Simulation summary

Formula	Space group	Case	Method	Remark	Theoretical band gap E_g [eV]
Zr₃V	Cmcm, #63	at the lattice parameters of Nb₃V	DFT-PBEsol	-	0.0
PbTi₃O₇	P2₁/m, #11	under uniaxial strain of +1.5% in the [010] direction	B1WC	-	3.3
BaCaMg₄Sb₄	Cmmm, #65	at the lattice parameters of BaCaMg₄Bi₄	hybrid DFT (HSE06)	-	0.7
HfNiSi3	P2/m	-	hybrid DFT (HSE06)	-	0.0
Cu₃AsS₃Se	Cm, #8	(010)-plane biaxial strain: -2.25%	HSE12s	doubtful	0.7
Mo₂Re₂S₃Te₅	P3m1, #156	under an applied pressure of 2 GPa	DFT-PBEsol	-	0.0
Na₂BrI	P4/mmm, #123	P2/m configuration, 67% heteroatomic pairs	DFT-PBEsol	-	3.8
SnV₂Te₄	C2/m, #12	-	hybrid DFT (HSE06)	-	0.0